When the etch step (*Si)2(*SiH)SiH + H(g) → (*Si)(*SiH)SiH2 + *Si (H• breaking the Si-Si back bond; doped with As; As in place of a subsurface Si, two bonds from the site) on (2×1)-reconstructed Si(100) surface with each dimer atom capped by a single H (1.18 nm² supercell) is calculated with RPBE//r²SCAN+rVV10 (remark: not checked against measurements; a state is metallic, and so sensitive to the k-mesh; for very heavy doping, and the dopant's effect is uncertain by about 0.1 eV), the reaction energy (from the separated reactants to the product) is -1.75 eV.
We ran harmonic transition-state theory on optB88-vdW//rev-vdW-DF2 on the reaction Rh(cyclo[C(CH2)CHCHCHCH])(chd)* → Rh(chd)* + cyclo[C(CH2)CHCHCHCH]* on Rh(111) (chd: 1,3-cyclohexadiene) (remark: the same calculation in rev-vdW-DF2 missed its lab check on barriers; no saddle, as the path falls straight to the products) and found that its log10 of the forward rate constant in s⁻¹ (200 °C) is 10.7, its log10 of the forward rate constant in s⁻¹ (300 °C) is 11.1, its log10 of the forward rate constant in s⁻¹ (400 °C) is 11.3 and its log10 of the backward rate constant in s⁻¹ (300 °C, per site at unit coverages) is 7.7.
We ran LAK on r²SCAN geometries on an O atom (bonded to 4 In; 3.11 Å from the defect) at an O vacancy holding one H (charge +1; as H on metal; the missing O was bonded to 3 In; nearest metals In at 2.1 Å, In at 2.2 Å, In at 2.3 Å, In at 3.5 Å and In at 3.8 Å) in amorphous In-Ga-Zn-O (In:Ga:Zn = 10:1:1) (remark: such values missed their lab check; a learned potential made the glass) and found that its quadrupole coupling C_Q of ¹⁷O is 1.19 MHz.
When W self-diffusion along the Σ9 (114)[1-10] symmetric tilt grain boundary in bcc W is calculated with PBEsol (remark: the same calculation in r2SCAN missed its lab check), the activation energy including any defect formation (along [1-10]) is 2.49 eV, the activation energy including any defect formation (along [22-1]) is 3.17 eV and the activation energy in the easiest direction minus the bulk's is -2.66 eV.
When an In atom (bonded to 5 O at 2.04 to 2.17 Å) in amorphous In-Ga-Zn-O (In:Ga:Zn = 3:1:2) (pristine, quenched model 2) is calculated with LAK on r²SCAN geometries (remark: such values missed their lab check, which had only other elements; a learned potential made the glass), the quadrupole coupling C_Q of ¹¹⁵In is -183 MHz.
We ran r²SCAN ΔSCF on an In atom (with a share of the trapped electrons; neighbours O at 2.18, 2.21 and 2.21 Å; nearest metal Zn at 2.65 Å; 3.98 Å from the defect) at an O vacancy holding one H (charge -1; as H on metal; the missing O was bonded to 2 In and 2 Zn; nearest metals Zn at 1.8 Å, Zn at 1.9 Å, In at 2.1 Å, In at 2.5 Å and Zn at 3.6 Å) in amorphous In-Ga-Zn-O (In:Ga:Zn = 4:2:3) (remark: not checked against measurements; a learned potential made the glass; it may ionize in a larger cell; metals trap two of the electrons, and in HSE06 such forms are almost never as stable as charge +1; without the cell's charged background, about 0.2 eV higher per unit of positive charge) and found that its core-level In 3d binding-energy shift (relative to its element's mean in the defect-free film) is -0.33 eV.
We ran PBE0-D3(BJ)//ωB97X-D3(BJ) on the MoFCl + F channel of gas-phase MoF2Cl dissociation (remark: not checked against measurements) and found that its bond dissociation energy at 0 K is 5.22 eV.
When the CCHCHCCCO/Mo(111) adsorption system is calculated with rev-vdW-DF2, the net Bader charge on the adsorbate is -3.05 e, the work function change on adsorption (one adsorbate per 1.2 nm²) is 0.13 eV and the highest harmonic wavenumber of the adsorbate is 2990 cm-1.
When SrPdGe3 (No. 107) (r²SCAN geometry) is calculated with PBEsol + Boltzmann transport with a constant mean free path (remark: the same calculation in r2SCAN missed its lab check; a component's sign depends on the scattering that is assumed), the ordinary weak-field Hall coefficient at 295 K (negative if electron-like) (field along a) is -1.06 ×10⁻¹⁰ m³/C, the ordinary weak-field Hall coefficient at 295 K (negative if electron-like) (field along c) is 2.81 ×10⁻¹⁰ m³/C and the ordinary weak-field Hall coefficient at 295 K (negative if electron-like) (averaged over directions) is 0.228 ×10⁻¹⁰ m³/C.
We ran DD-r²SCAN on vanadium at the Hf position in monoclinic HfO2 (M_tot = 2 μ_B at q = -1, M_tot = 3 μ_B at q = -2) and found that its transition level above valence band (-1/-2) is 4.95 eV and its transition level below conduction band (-1/-2) is 1.63 eV.
We ran B3LYP-D4/C-PCM on the first transition state in the aqueous cleavage of the Si-O bond of Si(OH)2-O in the ring Si(OH)2O(Si(OH)2O)2 (a cluster model of strained SiO2) by acid hydrolysis with H3O⁺ (3 further explicit waters, etchant at 1 mol/L, associative path; at this point: Si-O forms) and found that its Si-O distance (bond to the leaving group) is 1.675 Å, its magnitude of the imaginary frequency is 101 cm-1, its Si-O distance (forming bond) is 2.269 Å and its angle between the forming bond and the bond to the leaving group is 178 degrees.
When the metathesis reaction ZrF4 + Al(CH3)3 → Zr(CH3)F3 + Al(CH3)2F in the gas phase is calculated with CCSD(T)//ωB97X-D3(BJ) (remark: not checked against measurements), the reaction enthalpy at 298 K is 13.8 kJ/mol.